Calculated properties

DFT (PBEsol) predicts that a neutral vacancy on the O sublattice (site 2 of 4) in La2TaNbO8 (C2) (24-atom supercell, referenced to the pure elements) has a defect formation enthalpy ΔHf of 5.82 eV.

r2SCAN meta-GGA predicts that a neutral vacancy on the S sublattice (site 1 of 2) in Cd5S3Se2 (Immm) (30-atom supercell, referenced to the pure elements) has a defect formation enthalpy ΔHf of 2.84 eV.

r2SCAN+rVV10 gives Nb3Te2 (I4/mmm) an average DOS within approximately ±0.2 eV of the Fermi level of 0.467 states/eV per atom.

DFT (PBEsol) gives Ba-site Sr in BaP3 (P21/c) (1-in-8 replacement) a substitutional energy of 0.31 eV.

r2SCAN meta-GGA gives Ru-site Ca in pyrite-type ruthenium oxide (1-in-8 replacement) an average DOS within approximately ±0.4 eV of the Fermi level of 0.589 states/eV per atom.

r2SCAN+rVV10+SOC predicts that a (11-20)-oriented surface of BaCaS2 (P63/mmc) (4.2 Å thick) has a surface energy γ of 0.70 J/m2.

HSE06 hybrid DFT gives Cs2CuAgO2 (Fmmm) a mean bond length at the Cu site for 2-fold coordination of 1.814 Å.

r2SCAN meta-GGA predicts that La6Ag3Au (Amm2) has a theoretical bandgap of 0.00 eV.

WC+SOC predicts that a thin film exposing the (100) face of Ti3GaAl2 (t_film ≈ 8 Å, surface ∥ parent {112}_tet, In replacing the outermost Al) has an average DOS within approximately ±0.2 eV of the Fermi level of 1.239 states/eV per atom.

r2SCAN meta-GGA gives a (110)-oriented surface of VNi5 (C2/m) (12.5 Å thick) a vacuum work function of 4.81 eV.

optB88-vdW gives neutral Si on the Au site (8-fold site) in CaAu6Si2 (P4/mmm) (calculated in a cell of 36 atoms) an average DOS within approximately ±0.4 eV of the Fermi level of 0.312 states/eV per atom.

DFT (PBEsol) predicts that a neutral vacancy on the Ge sublattice (3-fold site) in Pt3Pd3Ge2Si (P3) (calculated in a cell of 27 atoms) has an average DOS within approximately ±0.4 eV of the Fermi level of 0.369 states/eV per atom.

r2SCAN meta-GGA gives a neutral vacancy on the Pt sublattice in TiWCoPt (Pmmm) (32-atom supercell, referenced to the pure elements) a defect formation enthalpy ΔHf of 4.00 eV.

GAM predicts that a (100)-oriented surface of Ga2AlN2P (Imm2) (8.5 Å thick) has a conduction band minimum below the vacuum level of 3.65 eV.

r2SCAN+SOC gives a neutral C vacancy (site 2 of 2) in HfNb2Ti3C6 (C2/m) (36-atom cell) an average DOS within approximately ±0.4 eV of the Fermi level of 0.249 states/eV per atom.

DFT (PBEsol) predicts that V2B3 (Cmcm) has an average DOS within approximately ±0.4 eV of the Fermi level of 0.394 states/eV per atom.

HSE06 hybrid DFT predicts that Ge-site Sn in Ti4GeN2 (Cmcm) (1-in-6 replacement) has an average DOS within approximately ±0.4 eV of the Fermi level of 0.356 states/eV per atom.

r2SCAN meta-GGA predicts that a (11-20)-oriented surface of CaZnOS (calcium zinc oxysulfide) (P63mc) (7.5 Å thick) has an ionization potential (IP) of 5.39 eV.

DFT (PBEsol) gives a (100)-oriented surface of Ru2Co3 (C2/m) (7.2 Å thick) a surface energy γ of 3.30 J/m2.

N12 predicts that a (010)-oriented surface of Sc5ZrSb6 (C2/m) (18.4 Å thick) has a vacuum work function of 3.60 eV.

MACE-MPA-0 (machine-learned potential) predicts that MoNi2Si2 (P4/mbm) has an atomic volume of 12.0 A^3/atom.

r2SCAN meta-GGA predicts that NiAuSn6 (R-3) has a unit-cell edge length a of 6.422 Å, a unit-cell edge length c of 16.12 Å, a ρ_calc of 8.377 g/cm³, an avg. NN distance rNN of 2.569 Å and a minimum interatomic distance of 2.532 Å.

r2SCAN meta-GGA predicts that the (100) surface of Mg5Sc4 (I4/mmm) (9.4 Å film) has an average DOS within approximately ±0.2 eV of the Fermi level of 1.027 states/eV per atom.

PBEsol+DMFT gives the (100) surface of CrAs2 (C2/m) (7.6 Å film) a maximum long-time d-shell magnetic moment in the paramagnetic phase of 2.783 Bohr magnetons and a largest instantaneous d-shell magnetic moment of 3.195 Bohr magnetons.

HISS gives a (10-11)-oriented surface of CuAl4 (R-3m) (7.3 Å thick) a theoretical bandgap of 0.00 eV.

DFT (PBEsol) predicts that Hf2NbVN4 (Cm) (remark: without LO-TO splitting) has a highest phonon wavenumber at q = 0 (without LO–TO splitting) of 659 cm⁻¹.

DFT (PBEsol) predicts that neutral Ag on the Au site (5-fold site) in La2Au3AgAl4 (P-4m2) (calculated in a cell of 30 atoms) has an average DOS within approximately ±0.4 eV of the Fermi level of 0.555 states/eV per atom.

r2SCAN meta-GGA predicts that N substituting for O (next to 2 Ge and 1 Ti) in HfTiGe2O8 (Pmmm) (1 in 32) has a total spin magnetic moment of the cell of 1 Bohr magnetons and a highest spin magnetic moment among all atomic sites of 0.747 Bohr magnetons.

DFT (PBEsol) predicts that a neutral vacancy on the O sublattice (site 2 of 3) in SrIrZnO5 (C2/c) (calculated in a cell of 32 atoms) (remark: doubtful: the cells may be in different spin or electronic states, so their differences needn't come from the stated change) has an average DOS within approximately ±0.4 eV of the Fermi level of 0.528 states/eV per atom, a spin polarisation of the electronic states near the Fermi level of -6.70 %, a total spin magnetic moment of the cell of 1.377 Bohr magnetons and a highest spin magnetic moment among all atomic sites of 0.806 Bohr magnetons.

HSE06 hybrid DFT predicts that ZrNi6Si4 (P-6m2) (remark: doubtful: the average over energy may be far from the value at the Fermi level itself, and can even change the other way) has an average DOS within approximately ±0.4 eV of the Fermi level of 0.350 states/eV per atom.

PET-OMat-S (machine-learned potential) predicts that the (001) surface of B20 MnSi (P213) (8.9 Å film) has a surface energy γ of 2.07 J/m2.

HSE06 hybrid DFT gives cubic Laves phase LaIr2 an average DOS within approximately ±0.4 eV of the Fermi level of 0.459 states/eV per atom.